CdSnO3 (space group Cm) by SevenNet-l3i5 (machine-learned potential) (remark: without LO-TO splitting) => highest optical phonon frequency at Γ 614 cm^-1
PtMoS4 (space group P2/m) by rev-vdW-DF2 (remark: without LO-TO splitting) => highest optical phonon frequency at Γ 350 cm^-1